Calculations on LaRh2Ga2 (space group P4/nmm) with DFT-r2SCAN yield an average Bader volume of La of 21.2 Å^3, an average Bader volume of Rh of 21.4 Å^3 and an average Bader volume of Ga of 15.1 Å^3.

With DFT-HSE06, we obtain for BaMn2(PO4)2 (space group R-3) a maximum absolute site-projected moment within Mn spheres of 4.23 μB.

With DFT-r2SCAN, we obtain for Pd5Ag2Au5 (space group C2/m) a formation energy of -0.11 eV atom⁻¹.

With r2SCAN+rVV10 shifted to the HSE06 gap, we obtain for (C6H10O4N2)Cl2 (space group P-1) a n∞ of 1.77, an optical dielectric constant of 3.15, a n(589 nm) of 1.82, a Δn(λ → ∞) of 0.349, a 589 nm birefringence of 0.398 and an Abbe coefficient of 24.